First-principles data

crystal & symmetry & system & functional & remark & ⁹¹Zr dipolar hyperfine term T (A∥ = a$_{iso}$ + 2T) [MHz] \\
\hline
monoclinic ZrO2 & P21/c & Fe on Zr's site, charge -1, spin 5/2, about C1 symmetry, nucleus: Zr with 7 O at 2.03 to 2.31 Å, 3.83 Å from the atom with the most spin & DFT-HSE06 & hardly checked against measurements for such a metal; the isotropic part lacks core polarization & -0.42 \\